SrH2SeS (P3m1) by r2SCAN+D4 -> energy of mixing from SrH2S2 and SrH2Se2 in the P-3m1 structure 1.240 meV/atom